Tl(0001) on La2SiO5(100) (X1 oxyorthosilicate structure) by r2SCAN+rVV10 -> film–substrate separation 2.76 Å
Ca (111) (Fm3̄m)/ZnV₂O₆ (201) (C2/m) stack by r2SCAN+rVV10 with HSE06 band edges (remark: this method failed a lab check: a barrier's change between two metals on one substrate) -> E_c − E_F at the interface 0.40 eV, E_F − E_v at the interface 3.19 eV
PtTe₂ (0001) (P3̄m1)/RbTbS₂ (0001) (R3̄m) junction by r2SCAN+rVV10 (remark: this method failed a lab check: work of separation) -> ideal work of separation 0.30 J/m2
C2/m NbTe2(20-1) on P-31c Ti3O(10-11) by r2SCAN+rVV10 -> ideal work of separation 2.23 J/m2, shortest interatomic distance across the interface 2.60 Å, V_CPD 1.44 eV
SrF₂ (110) (Fm3̄m)/GaAs (110) (F4̄3m) by r2SCAN+rVV10 with HSE06 band edges (remark: this method missed its lab check) -> conduction band offset E_c(SrF₂) − E_c(GaAs) 1.53 eV
Hf3Rh5 on Ge(001) by r2SCAN with HSE06 band edges (remark: this method failed its lab check) -> E_c − E_F at the interface 0.64 eV, E_F − E_v at the interface 0.01 eV
GaAs on Ge(001) with Pb incorporated on Ge sites at the interface, 1.55×10¹⁴ per cm² by DFT-HSE06 -> segregation energy relative to bulk germanium -0.21 eV, change in the band offsets of GaAs relative to Ge 0.07 eV
film of La₀.₇Si₀.₃O₁.₆₅ on GaN by r2SCAN with hybrid band edges (remark: a learned potential made the glass) -> valence-band offset ΔE_v (barrier for holes from GaN into La₀.₇Si₀.₃O₁.₆₅) 0.392 eV
Os on AlGaAs2(110) by DFT-r2SCAN -> interface energy per unit area 1.96 J/m2
Fd-3m Ca2Nb2O7(110) on Pca21 ZrO2(110) by r2SCAN+rVV10 with HSE06 band edges -> valence band offset E_v(Ca₂Nb₂O₇) − E_v(ZrO₂) 0.95 eV, conduction band offset E_c(Ca₂Nb₂O₇) − E_c(ZrO₂) -1.62 eV
MgB2 on ZnO(10-10) by DFT-r2SCAN -> interface energy per unit area -2.99 J/m2
Ti₃Pt/ZnSe (110) by r2SCAN with HSE06 band edges (remark: this method failed its lab check) -> E_c − E_F at the interface 0.54 eV, E_F − E_v at the interface 1.75 eV
vertical SnSe/MoS₂ heterostructure of monolayers by r2SCAN+rVV10 with HSE06 band edges -> conduction band offset E_c(SnSe) − E_c(MoS₂) 0.809 eV
HfNi₂Si₂/Cd₂SeTe (110) by DFT-r2SCAN -> interface energy per unit area 1.01 J/m2
largely disordered Al3Ru on amorphous Al2O3 with 7 O/nm² between them by DFT-r2SCAN (remark: a learned potential made the glass) -> Φ_m of the separated electrode 4.654 eV
Bi/In₂AsP (110) by DFT-r2SCAN -> interface energy per unit area 0.57 J/m2
TaS₂/diamond (111) by r2SCAN with HSE06 band edges (remark: this method failed its lab check) -> E_c − E_F at the interface 4.15 eV, E_F − E_v at the interface 1.14 eV
Tl (0001) coating on LaB₆ (111) by r2SCAN+rVV10 -> ideal work of separation 0.86 J/m2, work of adhesion W_ad (at most 2γ_metal) 0.86 J/m2, equilibrium contact angle 33 °, film–substrate separation 2.55 Å
PtSn₂/BP (110) by r2SCAN with HSE06 band edges (remark: this method failed its lab check) -> E_c − E_F at the interface 1.43 eV, E_F − E_v at the interface 0.51 eV
HfSi₂/InAlAs₂ (001) by DFT-r2SCAN -> interface energy per unit area 0.10 J/m2
BeO (101̄0) (P6₃mc)/LaCuOSe (100) (P4/nmm) by r2SCAN+rVV10 with HSE06 band edges -> valence band offset E_v(BeO) − E_v(LaCuOSe) -3.20 eV, conduction band offset E_c(BeO) − E_c(LaCuOSe) 3.77 eV
F as an interstitial at the interface of C49-TiSi2(131) on Si(111), 1.3×10¹⁴ per cm² by DFT-r2SCAN (remark: another sort of site lies lower; a lone dopant may differ; an idealized interface; this method failed its lab check) -> energy of the interstitial configuration in the interior of silicon, measured from the primary interface site 1.50 eV, ΔE (main interface site → interfacial interstitial site) 0.00 eV, relative total energy with the impurity replacing an interfacial Si atom, main interface site as zero -0.15 eV, relative energy of the interstitial in the interior of C49-TiSi₂, with the main interface site as zero 3.67 eV, site energy of the impurity at a bulk Si lattice site in C49-TiSi₂ with respect to the main interface site 1.98 eV
Lu₅Si₃/6H-SiC (0001̄) by DFT-r2SCAN -> interface energy per unit area 1.53 J/m2
Ba (110) coating on Nb-terminated Nb₂AlC (0001) by r2SCAN+rVV10 -> ideal work of separation 1.92 J/m2, work of adhesion W_ad (at most 2γ_metal) 0.80 J/m2, equilibrium contact angle 0 °, film–substrate separation 2.99 Å
Fm-3m TiC(100) on R3c ZnSnO3(11-20) by r2SCAN+rVV10 -> shortest interatomic distance across the interface 1.94 Å, potential step due to the interface dipole -1.34 eV
CdSe (101̄0) (P6₃mc)/SrGeO₃ (101̄) (C2/c) by r2SCAN+rVV10 with HSE06 band edges -> valence band offset E_v(CdSe) − E_v(SrGeO₃) 2.12 eV, conduction band offset E_c(CdSe) − E_c(SrGeO₃) -1.70 eV
amorphous Ta0.9Be0.1O2.35 on GaN by r2SCAN with hybrid band edges (remark: a learned potential made the glass) -> valence-band offset ΔE_v (barrier for holes from GaN into Ta₀.₉Be₀.₁O₂.₃₅) 1.049 eV
LuRh/Al₂O₃ interface by DFT-r2SCAN (remark: a learned potential made the glass; this method failed a lab check: effective work function on HfO₂) -> effective work function 3.680 eV
NbSe₂ (0001) (P6₃/mmc)/Si₃N₄ (101̄0) (P6₃/m) junction by r2SCAN+rVV10 (remark: this method failed a lab check: work of separation) -> ideal work of separation 0.81 J/m2
Rb₂Se (110) (Fm3̄m)/Ga₂AsP (100) (P4̄m2) [zincblende (110)] by r2SCAN+rVV10 with HSE06 band edges -> valence band offset E_v(Rb₂Se) − E_v(Ga₂AsP) -1.36 eV, conduction band offset E_c(Rb₂Se) − E_c(Ga₂AsP) -0.49 eV
PdGa/ZnO (0001) by DFT-r2SCAN -> interface energy per unit area 1.47 J/m2
ScGe (001) (Cmcm)/AlF₃ (011̄2) (R3̄c) junction by r2SCAN+rVV10 -> shortest interatomic distance across the interface 2.01 Å, potential step due to the interface dipole -1.43 eV